First-principles data

According to r2SCAN+rVV10 with HSE06 band edges, Gd at the Zn position (Gd<sub>Zn</sub>) in ordered Mg<sub>0.5</sub>Zn<sub>0.5</sub>Se (space group P-4m2) (ordered alloy, Gd and Zn chemical potentials of 0 and 0 eV, respectively, referenced to the pure elements) (remark: the guest's 4f shell is frozen; not checked against measurements) has a defect formation energy at the valence band maximum (q = +1) of -3.60 eV, a defect formation energy at the valence band maximum (q = -1) of 2.32 eV and a formation energy for E<sub>F</sub> in the middle of the band gap of -2.13 eV.